Mg6CdZnSe8 in P4/mmm
functional: MACE-MPA-0 (machine-learned potential)
formation energy: -1.0 eV/atom

calcium tin telluride CaSn2Te3 in P-3m1
functional: PBEsol
bulk modulus: 44 GPa

Sc2N in I41/amd
functional: PBEsol
bulk modulus: 119 GPa

Y3PdNiCuAl3 in P-6
functional: PBEsol
remark: without LO-TO splitting
highest zone-center phonon: 298 cm-1

Cu3Au-type Pt3In
functional: PBEsol
lowest optical phonon at the zone centre (negative if imaginary): 103.2 cm⁻¹
electron-phonon coupling constant λ: 0.394
electrons' mean free path at 300 K: 5.647 nm

MgPt2Ni intermetallic in Cmmm, +4.5% shear strain between [010] and [100]
functional: r2SCAN
mean distance to the nearest neighbour: 2.631 Å
shortest distance from Mg to its first shell of neighbours: 2.631 Å
longest distance from Mg to its first shell of neighbours: 2.821 Å

Fe2Si in P-3m1
functional: r2SCAN
remark: doubtful
volume: 11 Å³/atom

tantalum tungsten nitride TaW2N3 in P4/mmm
functional: r2SCAN
elastic constant C33: 749.7 GPa
elastic constant C44: 176.8 GPa
Poisson's ratio (Hill average): 0.243
longitudinal speed of sound in a polycrystal: 6.782 km/s
transverse speed of sound in a polycrystal: 3.953 km/s
elastic Debye temperature: 572.8 K

ordered Mg0.5Zn0.5Sc in Fm-3m
functional: HSE06
formation energy: -0.2 eV/atom

ordered Mg0.25Zn0.75Se in Pm
functional: PBEsol
transverse speed of sound in a polycrystal: 2.196 km/s
elastic Debye temperature: 256.7 K

calcium tin telluride Ca4SnTe5 in I4/mmm
functional: HSE06
computed smallest direct gap: 1.038 eV
hole mass (harmonic mean over directions): 0.113 m_e

CuPS3 in P42/mnm, at 4 GPa
functional: r2SCAN
lowest optical phonon at the zone centre (negative if imaginary): 46.80 cm⁻¹
mean electronic relative permittivity: 7.204
long-wavelength refractive index (mean over directions): 2.684